hexagonal NbMo3Co3 (space group P-6m2), -2.25% [11-20] uniaxial strain, lateral dimensions fixed
functional: HSE06
density of electronic states g(E) within roughly 0.2 eV on either side of the Fermi level: 0.596 states/eV per atom

cubic CmPt2 (space group Fd-3m), -1% axial strain in the [111] direction
functional: rVV10
density of electronic states g(E) within roughly 0.2 eV on either side of the Fermi level: 0.482 states/eV per atom
spin polarization P close to the Fermi level: -1.57 %
maximum site-projected spin moment: 6.701 μ_B

URhAl (space group P-62m), +2.25% uniaxial strain along [0001]
functional: HSE06
density of electronic states g(E) within roughly 0.2 eV on either side of the Fermi level: 0.482 states/eV per atom
spin polarization P close to the Fermi level: 7.11 %
maximum site-projected spin moment: 1.987 μ_B
measured: unstrained URhAl (ZrNiAl type, P-62m): ordered moment 0.94 μB (for U, polarized neutron diffraction)

UCo4Sn (space group F-43m), +1% uniaxial strain along [111]
functional: PBEsol+SOC
density of electronic states g(E) within roughly 0.2 eV on either side of the Fermi level: 1.233 states/eV per atom
E(ε) − E(0): 0.868 meV atom⁻¹
applied uniaxial stress (σ > 0 for tension): 2.005 GPa